DFT results

Q: What does MACE-MPA-0 (machine-learned potential) give for Ag2ZnPbTe4 in I-42m (at 1 GPa)?
A: The lowest optical phonon frequency at Γ (imaginary shown as negative) is 26.28 cm-1.

Q: What does GGA-PBEsol give for Ca3S4Sr in P4/mmm (remark: without LO-TO splitting)?
A: The ω_max(Γ) is 285 cm-1.

Task: estimate the GGA-PBEsol result for BeMg3N2O in P4/mmm.
Answer: lowest optical phonon frequency at Γ (imaginary shown as negative) 177.9 cm-1, average high-frequency dielectric constant 4.787 and mean long-wavelength refractive index 2.188

Q: What does r²SCAN give for AlMg2Zn3 in R-3m (+0.8% biaxial strain in the (0001) plane) (remark: without LO-TO splitting)?
A: The ω_max(Γ) is 355 cm-1.

Q: What does LDA give for Al2Ir6Zn3Zr in Immm?
A: The density of states within about 0.4 eV of the Fermi energy is 0.248 states/eV per atom.

Q: What does SevenNet-0 (machine-learned potential) give for In4NPAs2 in R3m (+2% uniaxial strain along [1-100], other dimensions held)?
A: The strain energy Es is 2.589 meV atom⁻¹ and the uniaxial tensile stress (negative in compression) is 1.621 GPa.

Q: What does HSE give for HfMoTaW in Pmmm (on the lattice of TiTaWMo) (remark: without LO-TO splitting)?
A: The ω_max(Γ) is 232 cm-1.

Task: estimate the HSE06+D3 result for S4TeZr in P2/m.
Answer: lowest optical phonon frequency at Γ (imaginary shown as negative) -60.20 cm-1

Task: estimate the GGA-PBEsol result for NbNi5 in Cmmm (remark: doubtful: the average over energy may be far from the value at the Fermi level itself, and can even change the other way).
Answer: density of states within about 0.2 eV of the Fermi energy 0.852 states/eV per atom

Task: estimate the GGA-PBEsol result for BrCaHO in P6_3mc (remark: without LO-TO splitting).
Answer: ω_max(Γ) 3563 cm-1

Task: estimate the HSE result for GaAl3AsP2Sb in Cm.
Answer: E_f -0.50 eV atom⁻¹

Q: What does HSE give for RuScZn2 in I4/mmm (on the lattice of YRuZn2)?
A: The density of states within about 0.2 eV of the Fermi energy is 0.344 states/eV per atom and the mean Fermi speed is 6.919 10⁵ m/s.

Task: estimate the HSE result for AuGa2V in P4/mmm.
Answer: calculated energy gap 0.00 eV

Q: What does N12 give for CaPt4YZn2 in P-6m2?
A: The density of states within about 0.2 eV of the Fermi energy is 0.397 states/eV per atom.

Task: estimate the optB88-vdW result for ScRh2PtB in P4/mmm (remark: doubtful: it includes the strain energy of another functional's geometry).
Answer: E_f -0.80 eV atom⁻¹

Q: What does HISS give for MgZr2Rh in P4mm?
A: The calculated energy gap is 0.00 eV.